RPBE predicts that the (001) surface of Ni3Sb in Pmmn has a RPBE ΔE_ads(*H) of -0.54 eV, a RPBE ΔE_ads(*S) of -1.43 eV and a DFT-RPBE ΔΔE_ads(H − S) of 0.89 eV.
RPBE gives the (10-10) surface of Cs2NiC2 in P-3m1 (remark: relaxed again to a volume 14% larger than its try's) a RPBE ΔE_ads(*H) of 0.22 eV.
RPBE predicts that the (110) surface of Ga32As31 in P-43m (remark: relaxed again to a volume 9% larger than its try's) has a RPBE ΔE_ads(*H) of -0.42 eV.
RPBE predicts that the (001) surface of Mn3N in P4/nmm has a RPBE ΔE_ads(*H) of 0.59 eV, an energy of adsorption of OH (GGA-RPBE) of 0.39 eV and a ΔE_H* − ΔE_OH* from RPBE of 0.20 eV.
RPBE predicts that a (001) slab of ZrIr₂SnSb₂ in P4̄m2 has a RPBE ΔE_ads(*H) of -0.30 eV.
RPBE predicts that a (0001) slab of Ni₃Cd₂Sn in P6/mmm has a RPBE ΔE_ads(*H) of -0.64 eV.
RPBE gives the (001) surface of TiW5Ge2 in Pmma (slab: large) a RPBE ΔE_ads(*H) of 0.21 eV.
RPBE predicts that a (001) slab of Ta₄N₅ in I4/m (slab: large) has a RPBE ΔE_ads(*H) of -0.11 eV.